TaNbN2 [P3m1] | r²SCAN+rVV10 | average DOS within approximately ±0.2 eV of the Fermi level 0.234 states/eV per atom | ⟨vF⟩ 3.295 10⁵ m/s
IrCuAl6 [P-6m2], at 10 GPa | revTPSS | average DOS within approximately ±0.2 eV of the Fermi level 0.303 states/eV per atom
Zr3NbC4 [Pm-3m] | LAK | average DOS within approximately ±0.2 eV of the Fermi level 0.186 states/eV per atom
LuGaSn [Imma] | revPBE+D3(BJ) | average DOS within approximately ±0.2 eV of the Fermi level 0.514 states/eV per atom